First-principles data

transition-state theory on r²SCAN+rVV10 run on monoclinic HfO2(001) after amination to coverages of 3.8 nm⁻² bridging NH2 and 3.8 nm⁻² bridging OH, reaction O-H* + SiMe3(NMe2) → O-SiMe3* + HNMe2 (SiMe3(NMe2) = (dimethylamino)trimethylsilane), 1.06 nm² cell, gas at 10 Pa (remark: this method missed its lab check on sticking probabilities; an approximate top, which may be no true saddle; the slab has a lower form; with estimated vibrations) finished: log10(r_net / s⁻¹) per site at 150 °C, competing reactions neglected = -19.0, log10(r_net / s⁻¹) per site at 250 °C, competing reactions neglected = -16.0, log10(r_net / s⁻¹) per site at 350 °C, competing reactions neglected = -14.0, log10(r_net / s⁻¹) per site at 450 °C, competing reactions neglected = -12.5
transition-state theory on rev-vdW-DF2//r²SCAN+rVV10 run on clean Cu(111), reaction [C4H11O3Si]H* + Hf(NMe2)4 → [C4H11O3Si]Hf(NMe2)3* + HNMe2 (Hf(NMe2)4 = tetrakis(dimethylamido)hafnium) at a full inhibitor layer of butyltrihydroxysilane (bound by Si(nBu)(OH)3 → SiC4H11O3* + ½ H2; 5.4 per nm²), 1.48 nm² cell, gas at 10 Pa (remark: not checked against measurements; from a constrained structure, not a true saddle; the final products' energy is unknown; the reference layer relaxed to a lower form; with estimated vibrations) finished: log10(r_net / s⁻¹) per site at 150 °C, competing reactions neglected = -58.9, log10(r_net / s⁻¹) per site at 250 °C, competing reactions neglected = -48.7, log10(r_net / s⁻¹) per site at 350 °C, competing reactions neglected = -41.7
transition-state theory on optB88-vdW//r²SCAN+rVV10 run on clean W(110), reaction [C4H9S]* + Mo(C6H6)2 → [C4H9S]Mo(C6H6)* + C6H6 at a full inhibitor layer of butanethiol (bound by BuSH → C4H9S* + ½ H2; 6.1 per nm²), 1.48 nm² cell, gas at 10 Pa (remark: not checked against measurements; a structure isn't fully relaxed; from a constrained structure, not a true saddle; the final products' energy is unknown; with estimated vibrations) finished: log10(r_net / s⁻¹) per site at 150 °C, competing reactions neglected = -102.0, log10(r_net / s⁻¹) per site at 250 °C, competing reactions neglected = -82.6, log10(r_net / s⁻¹) per site at 350 °C, competing reactions neglected = -69.4
transition-state theory on HSE06-D3(BJ)//r²SCAN+rVV10 run on a-Al2O3 (7.2 OH/nm²), reaction O-H* + ZnEt2 → O-ZnEt* + C2H6 (ZnEt2 = diethylzinc) at a full inhibitor layer of (dimethylamino)trimethylsilane (bound by SiMe3(NMe2) + H* → SiC3H9* + C2H7N; 2.7 per nm²), less one molecule per cell,, 1.11 nm² cell, gas at 10 Pa (remark: not checked against measurements; one patch of a glass that a learned potential made; the slab has a lower form; with estimated vibrations) finished: log10(r_net / s⁻¹) per site at 150 °C, competing reactions neglected = 4.4, log10(r_net / s⁻¹) per site at 250 °C, competing reactions neglected = 4.3, log10(r_net / s⁻¹) per site at 350 °C, competing reactions neglected = 4.2
transition-state theory on optB88-vdW//r²SCAN+rVV10 run on clean TiN(100), reaction Mo(CO)6 → Mo(CO)5* + CO* at a full inhibitor layer of methanesulfonic acid (bound by MeSO3H → CH3SO3* + ½ H2; 5.6 per nm²), 1.78 nm² cell, gas at 10 Pa (remark: not checked against measurements; from a constrained structure, not a true saddle; its electronic state is in doubt; the final products' energy is unknown; with estimated vibrations) finished: log10(r_net / s⁻¹) per site at 150 °C, competing reactions neglected = -81.2, log10(r_net / s⁻¹) per site at 250 °C, competing reactions neglected = -66.1, log10(r_net / s⁻¹) per site at 350 °C, competing reactions neglected = -55.8
transition-state theory on rev-vdW-DF2//r²SCAN+rVV10 run on clean Ru(0001), reaction [C5H14NSi]* + HfCp2Me2 → Me* + [C5H14NSi]Hf(C5H5)2Me* (HfCp2Me2 = bis(cyclopentadienyl)dimethylhafnium) at a full inhibitor layer of (dimethylamino)trimethylsilane (bound by SiMe3(NMe2) → SiC5H14N* + ½ H2; 1.9 per nm²), less one molecule per cell,, 1.57 nm² cell, gas at 10 Pa (remark: not checked against measurements; from a constrained structure, not a true saddle; with estimated vibrations) finished: log10(r_net / s⁻¹) per site at 150 °C, competing reactions neglected = -16.8, log10(r_net / s⁻¹) per site at 250 °C, competing reactions neglected = -13.9, log10(r_net / s⁻¹) per site at 350 °C, competing reactions neglected = -12.6
transition-state theory on optB88-vdW//r²SCAN+rVV10 run on a-SiO2 (4.1 OH/nm²), reaction O-H* + HfCp(NMe2)3 → O-Hf(C5H5)(NMe2)2* + HNMe2 (HfCp(NMe2)3 = (cyclopentadienyl)tris(dimethylamido)hafnium) at a full inhibitor layer of CF3COOH (bound by CF3COOH + OH* → C2O2F3* + H2O; 3.4 per nm²), less one molecule per cell,, 1.45 nm² cell, gas at 10 Pa (remark: not checked against measurements; one patch of a glass that a learned potential made; the slab has a lower form; with estimated vibrations) finished: log10(r_net / s⁻¹) per site at 150 °C, competing reactions neglected = 4.1, log10(r_net / s⁻¹) per site at 250 °C, competing reactions neglected = 4.1, log10(r_net / s⁻¹) per site at 350 °C, competing reactions neglected = 4.0
transition-state theory on rev-vdW-DF2//r²SCAN+rVV10 run on (0001) surface of wurtzite CoO bearing 5.7 bridging OH groups per square nanometre, representing cobalt native oxide, reaction O-H* + Ru(tmm)(CO)3 → O-Ru(CO)3(tmm·H)* (Ru(tmm)(CO)3 = tricarbonyl(trimethylenemethane)ruthenium) at a full inhibitor layer of butylphosphonic acid (bound by BuPO3H2 → PC4H10O3* + H*; 2.8 per nm²), 1.40 nm² cell, gas at 10 Pa (remark: not checked against measurements; a higher saddle may lie on the way; a product has no bond to the surface, and might desorb; a surface atom is drawn up, over an unknown barrier; an unconfirmed saddle; other bonds change too; the product can fall back, so it assumes a further step that takes 1 s; the true top may be higher; this method nearly closes the oxide's gap; with estimated vibrations) finished: log10(r_net / s⁻¹) per site at 150 °C, competing reactions neglected = -9.6, log10(r_net / s⁻¹) per site at 250 °C, competing reactions neglected = -10.4, log10(r_net / s⁻¹) per site at 350 °C, competing reactions neglected = -10.9
transition-state theory on r²SCAN+rVV10 run on molybdenum (110) surface with an ordered (2×1) oxygen adlayer in three-fold hollows at half-monolayer coverage, reaction Ru(EtCp)2 → C14H17Ru* + H* (by C-H scission, on the surface's metal atoms; Ru(EtCp)2 = bis(ethylcyclopentadienyl)ruthenium) at a full inhibitor layer of aniline (bound by aniline → C6H6N* + ½ H2; 3.9 per nm²), less one molecule per cell,, 1.82 nm² cell, gas at 10 Pa (remark: not checked against measurements; assumes that the H is carried off; with estimated vibrations) finished: log10(r_net / s⁻¹) per site at 150 °C, competing reactions neglected = -8.7, log10(r_net / s⁻¹) per site at 250 °C, competing reactions neglected = -7.2, log10(r_net / s⁻¹) per site at 350 °C, competing reactions neglected = -6.2
transition-state theory on optB88-vdW//r²SCAN+rVV10 run on clean distorted cubic-phase TaN(100), reaction Ta(NMe2)5 → Ta(NMe2)4* + NMe2* (Ta(NMe2)5 = pentakis(dimethylamido)tantalum) at a full inhibitor layer of aniline (bound by aniline → C6H6N* + ½ H2; 3.9 per nm²), less one molecule per cell,, 1.54 nm² cell, gas at 10 Pa (remark: not checked against measurements; a product has no bond to the surface, and might desorb; from a constrained structure, not a true saddle; its electronic state is in doubt; the ideal slab's distortion is peculiar to this cell; with estimated vibrations) finished: log10(r_net / s⁻¹) per site at 150 °C, competing reactions neglected = -20.5, log10(r_net / s⁻¹) per site at 250 °C, competing reactions neglected = -17.6, log10(r_net / s⁻¹) per site at 350 °C, competing reactions neglected = -15.8
transition-state theory on ωB97M-V//r²SCAN+rVV10 run on amorphous Si3N4, surface groups: 4.3 NH2/nm² + 4.3 NH/nm², reaction N-H* + Hf(NMe2)4 → N-Hf(NMe2)3* + HNMe2 (Hf(NMe2)4 = tetrakis(dimethylamido)hafnium) at a full inhibitor layer of phenol (bound by phenol → C6H5O* + H*; 1.7 per nm²), less one molecule per cell,, 1.16 nm² cell, gas at 10 Pa (remark: not checked against measurements; its edge-sharing tetrahedra may be unusually reactive; one patch of a glass that a learned potential made; the slab has a lower form; with estimated vibrations) finished: log10(r_net / s⁻¹) per site at 150 °C, competing reactions neglected = 3.8, log10(r_net / s⁻¹) per site at 250 °C, competing reactions neglected = 2.1, log10(r_net / s⁻¹) per site at 350 °C, competing reactions neglected = 0.8